Simulation summary

Pd4Ni2Si3 (space group Amm2) by DFT (PBEsol) => formation energy -0.7 eV per atom
SnSiC2 (space group P63mc) by DFT (r2SCAN) (remark: doubtful: it includes the strain energy of another functional's geometry) => formation energy 0.3 eV per atom
Cd4SSeTe2 (space group P-42m) by PBEsol+D3(BJ) (remark: doubtful: it includes the strain energy of another functional's geometry) => formation energy -0.4 eV per atom
CdMnGeO4 (space group Imma) by DFT (PBEsol) => formation energy -1.4 eV per atom